According to PET-OMat-S (machine-learned potential), ordered InAl2.5Ga0.5BP5 in #8 has an aggregate compressional wave velocity VP of 6.593 km/s, a vt (polycrystal) of 3.668 km/s and a Debye temperature from elastic constants of 447.7 K.